## MnFeAl in I4mm
r2SCAN results
volume: 13.3 Å³ per atom